orthorhombic lithium metagermanate (Cmc21) by r2SCAN meta-GGA → formation energy -2.12 eV per atom
Tl2WO4 (C2) by r2SCAN meta-GGA → formation energy -1.76 eV per atom [measured: Tl2WO4 (phase not stated): formation enthalpy -1.716 eV/atom (298 K)]
CsSrBrCl2 (I4/mcm) by r²SCAN+rVV10 → formation energy -2.56 eV per atom
orthorhombic RbYMo2O8 (Pbcn) by r2SCAN meta-GGA → formation energy -2.64 eV per atom
γ-copper(I) iodide (F-43m) by HSE06 hybrid DFT → formation energy -0.38 eV per atom [measured: formation enthalpy -16.9 kcal/mol (from solid iodine)]
tetragonal Ti4Cd9Ga3 (P4/mmm) by r²SCAN+rVV10 → formation energy -0.17 eV per atom
orthorhombic LaAl (Cmcm) by r²SCAN+rVV10 → formation energy -0.47 eV per atom
tetragonal TiTcRuSb (P42/mmc) by r²SCAN+rVV10 → formation energy -0.55 eV per atom